Formula; Space group; System; Functional; Remark; Result
Zn2SnSiP4; I-4; holes; HSE06 + spin-orbit coupling; -; "Seebeck coefficient at 300 K and a carrier concentration of 1e+18 cm⁻³ 520 uV/K; Seebeck coefficient at 300 K and a carrier concentration of 1e+19 cm⁻³ 328 uV/K; Seebeck coefficient at 300 K and a carrier concentration of 1e+20 cm⁻³ 164 uV/K; Seebeck coefficient at 300 K and a carrier concentration of 1e+21 cm⁻³ 52 uV/K"
tetragonal ADA (ammonium dihydrogen arsenate); -; n-type carriers; r²SCAN + spin-orbit coupling; -; "Seebeck coefficient at 300 K and a carrier concentration of 1e+18 cm⁻³ -412 uV/K; Seebeck coefficient at 300 K and a carrier concentration of 1e+19 cm⁻³ -220 uV/K; Seebeck coefficient at 300 K and a carrier concentration of 1e+20 cm⁻³ -72 uV/K"
Li₂UMo₂O₁₀; P-1; valence-band holes; r²SCAN + spin-orbit coupling; The holes are so heavy that they may hop rather than move in bands, which the calculation assumes; "Seebeck coefficient at 300 K and a carrier concentration of 1e+18 cm⁻³ 779 uV/K; Seebeck coefficient at 300 K and a carrier concentration of 1e+19 cm⁻³ 581 uV/K; Seebeck coefficient at 300 K and a carrier concentration of 1e+20 cm⁻³ 382 uV/K; Seebeck coefficient at 300 K and a carrier concentration of 1e+21 cm⁻³ 177 uV/K"
Bi₂MgSe₄; R-3m; valence-band holes; r²SCAN + spin-orbit coupling; The undoped crystal's own electrons and holes change the coefficient by 10 μV/K or more up to 10¹⁸ per cm³ at 600 K and up to 10¹⁹ at 900 K, and the second set's often at heavier doping and lower temperature too. Those values, of which some even have their sign reversed, hang on the gap, and on giving electrons and holes the same relaxation time. r2SCAN usually makes a gap too narrow. HSE06 gives these bands a gap of 0.51 eV; "Seebeck coefficient at 300 K and a carrier concentration of 1e+18 cm⁻³ 365 uV/K; Seebeck coefficient at 300 K and a carrier concentration of 1e+19 cm⁻³ 186 uV/K; Seebeck coefficient at 300 K and a carrier concentration of 1e+20 cm⁻³ 75 uV/K; Seebeck coefficient at 300 K and a carrier concentration of 1e+21 cm⁻³ 23 uV/K"
ordered Mg₀.₅Zn₀.₅S; Pmc2₁; n-type carriers; r²SCAN + spin-orbit coupling; -; "Seebeck coefficient at 300 K and a carrier concentration of 1e+18 cm⁻³ -314 uV/K; Seebeck coefficient at 300 K and a carrier concentration of 1e+19 cm⁻³ -137 uV/K; Seebeck coefficient at 300 K and a carrier concentration of 1e+20 cm⁻³ -36 uV/K"
tin(II) iodide; C2/m; valence-band holes; HSE06 + spin-orbit coupling; -; "Seebeck coefficient at 300 K and a carrier concentration of 1e+18 cm⁻³ 499 uV/K; Seebeck coefficient at 300 K and a carrier concentration of 1e+19 cm⁻³ 304 uV/K; Seebeck coefficient at 300 K and a carrier concentration of 1e+20 cm⁻³ 139 uV/K; Seebeck coefficient at 300 K and a carrier concentration of 1e+21 cm⁻³ 52 uV/K"
tin sesquisulfide; P2₁/m; valence-band holes; r²SCAN + spin-orbit coupling; The undoped crystal's own electrons and holes change the coefficient by 10 μV/K or more up to 10¹⁸ per cm³ at 600 K and up to 10¹⁹ at 900 K, and the second set's often at heavier doping and lower temperature too. Those values, of which some even have their sign reversed, hang on the gap, and on giving electrons and holes the same relaxation time. r2SCAN usually makes a gap too narrow. HSE06 gives these bands a gap of 0.95 eV; "Seebeck coefficient at 300 K and a carrier concentration of 1e+18 cm⁻³ 443 uV/K; Seebeck coefficient at 300 K and a carrier concentration of 1e+19 cm⁻³ 252 uV/K; Seebeck coefficient at 300 K and a carrier concentration of 1e+20 cm⁻³ 102 uV/K; Seebeck coefficient at 300 K and a carrier concentration of 1e+21 cm⁻³ 30 uV/K"
K₃Si(NO₃)F₆; P6₃/mmc; valence-band holes; r²SCAN + spin-orbit coupling; The holes are so heavy that they may hop rather than move in bands, which the calculation assumes; "Seebeck coefficient at 300 K and a carrier concentration of 1e+18 cm⁻³ 694 uV/K; Seebeck coefficient at 300 K and a carrier concentration of 1e+19 cm⁻³ 495 uV/K; Seebeck coefficient at 300 K and a carrier concentration of 1e+20 cm⁻³ 297 uV/K; Seebeck coefficient at 300 K and a carrier concentration of 1e+21 cm⁻³ 103 uV/K"